r²SCAN run on Ga dangling bond with three N back-bonds and added NH2 near the Si3N4 interface on the polar faces of Al0.25Ga0.75N, 0.6 Å into the Al0.25Ga0.75N from interface 1, the metal face, (0001), of Al0.25Ga0.75N against Si3N4 (remark: one site in one model; the site was built around H, so may be tight; a lower structure may be missing; the passivant also bonds to other atoms; its depth differs with its charge; not checked against measurements) finished: binding energy with respect to a gas-phase NH2 radical, positive when bound, with charge q = 0 before and after = 4.62 eV, binding energy (positive if bound) relative to a free NH2 radical, Fermi level at mid-gap of Al0.25Ga0.75N = 3.88 eV